Formula; Space group; System; Functional; Remark; Bader charge of Br [e]; Bader volume of Br [Å³]
IrAl; Pm-3m; interstitial bromine (Br(i)) diffusion, rate-limiting transition state for 3D diffusion, Br with 4 Al and 2 Ir neighbors; DFT-r2SCAN; the real crystal is probably full of vacancies, unlike this ideal one; -0.92; 16.2